First-principles data

DD-RSH-CAM gives rhombohedral BiAlO3 in R3c (+0.8% biaxial strain in the (11-20) plane) a calculated band gap of 5.05 eV. PBE0 predicts that tetragonal SrAg$_2$Se$_2$ in I4/mmm, #139 (constrained to the SrAg$_2$Te$_2$ lattice) has a calculated band gap of 1.55 eV. HSEsol+SOC gives orthorhombic La$_4$Pt$_4$Bi$_3$Sb in Imm2, #44 a calculated band gap of 0.00 eV. r2SCAN+D3(BJ) gives monoclinic Ca$_4$Pd$_4$ZnAg in C2/m, #12 a calculated band gap of 0.00 eV. hybrid DFT (HSE06) gives monoclinic ordered TiTa$_{0.5}$Nb$_{0.5}$Cu$_4$ in C2/m, #12 (+2% isotropic strain within the (010) plane) a calculated band gap of 0.00 eV. v2-sregTM predicts that monoclinic LiGeTaO$_5$ in C2/c, #15 has a calculated band gap of 3.71 eV. TASK gives tetragonal ordered Sn$_{0.2}$Si$_{0.8}$ in I$\bar{4}$m2, #119 a calculated band gap of 0.60 eV. DFT-PBEsol gives MgCdO2 in I-42d a calculated band gap of 1.15 eV.